Calculated properties

Crystal  Space group  System  Method  Remark  Result
wurtzite AlN  P63mc  Ti on Al's site next to interstitial H, in its lowest form at each charge  HSE06  the pair may not be bound; not checked against measurements  (2+/0) CTL above the VBM 2.26 eV; pressure coefficient of ε(+2/0) − E<sub>V</sub> -1 meV/GPa; pressure coefficient of the depth of the (+2/0) charge transition level below the conduction band edge 45 meV/GPa
a-Si<sub>3</sub>N<sub>4</sub> surface bearing 4.3 NH<sub>2</sub> groups and 4.3 NH groups per nm²  -  reaction N-H* + MoO2Cl2 → N-MoO2Cl* + HCl at a full inhibitor layer of 1,2,4-triazole (bound by triazole + NH2* → C2H2N3* + NH3; 3.4 per nm²), less one molecule per cell,, 1.16 nm² cell, gas at 10 Pa  transition-state theory on HSE06-D3(BJ)//r2SCAN+rVV10  not checked against measurements; its edge-sharing tetrahedra may be unusually reactive; one patch of a glass that a learned potential made; the slab has a lower form; with estimated vibrations  log10 of the net turnover frequency in s⁻¹ at 250 °C, neglecting competing reactions -1.4; log10 of the net turnover frequency in s⁻¹ at 400 °C, neglecting competing reactions -1.0; log10 of the net turnover frequency in s⁻¹ at 550 °C, neglecting competing reactions -1.0
second transition state in the aqueous cleavage of the B-O bond of B(OH)F-OSi(OH)3 (a cluster model of borosilicate glass) by HF  -  3 further explicit waters, etchant at 1 mol/L, associative path; at this point: H transfer  B3LYP-D4/C-PCM  -  B–O distance to the leaving group 1.541 Å; imaginary frequency (absolute value) 471 cm^-1
cobalt-doped tetragonal Hf<sub>0.5</sub>Zr<sub>0.5</sub>O<sub>2</sub> (space group P42/nmc) with Co on 9.38% of its cation sites and compensating vacancies on 4.69% of its O sites  -  stress-free, one quasi-random Zr15Hf14Co3O61 cell  r²SCAN  not checked against measurements  pseudocubic lattice parameter, shortest axis 5.074 Å; intermediate pseudocubic lattice parameter 5.082 Å; long-axis lattice parameter of the pseudocubic cell 5.168 Å
amorphous In-Ga oxide (In:Ga = 1:5)  -  O atom (bonded to 2 In and 1 Ga; 2.84 Å from the defect) at an O vacancy holding one H (charge +1; as H on metal; the missing O was bonded to 1 In and 3 Ga; nearest metals Ga at 2.0 Å, In at 2.3 Å, Ga at 2.4 Å, Ga at 2.9 Å and In at 3.6 Å)  r²SCAN  such values missed their lab check; a learned potential made the glass  ¹⁷O quadrupolar coupling constant C_Q 4.88 MHz; asymmetry parameter η of the electric field gradient tensor 0.50
4H-SiC  P63mc  vacancy of C next to a vacancy of Si, 4H polytype, charge -1, spin 1/2, on the quasi-cubic site of C and the quasi-cubic site of Si, about Cs symmetry, nucleus: Si with 4 C at 1.84 to 1.90 Å, 1.84 Å from the atom with the most spin  r2SCAN on HSE06 geometries  -  spin density integrated over the atom's Voronoi cell 0.007 electrons
the reaction CHCHCC* → C2H2* + C2* on Mo(321)  -  -  optB88-vdW//rev-vdW-DF2  not checked against measurements  reaction energy with each species adsorbed separately -0.56 eV
bare (100) face of TiN  -  reaction RuO4 → RuO3* + O* at a full inhibitor layer of acetylacetone (enol) (bound by Hacac → C5H7O2* + ½ H2; 3.4 per nm²), 1.78 nm² cell, gas at 10 Pa  transition-state theory on optB88-vdW//r2SCAN+rVV10  not checked against measurements; each molecule is taken to wait as the bound ion; from a constrained structure, not a true saddle; its electronic state is in doubt; the adsorbed precursor is ionized, so this holds only at about one per cell; the rate leaves out the wait in a deeper state, so may be far too fast; the top may be a constrained point on the way into the layer; with estimated vibrations  log10 of the net turnover frequency in s⁻¹ at 150 °C, neglecting competing reactions -0.6; log10 of the net turnover frequency in s⁻¹ at 250 °C, neglecting competing reactions 1.8; log10 of the net turnover frequency in s⁻¹ at 350 °C, neglecting competing reactions 3.3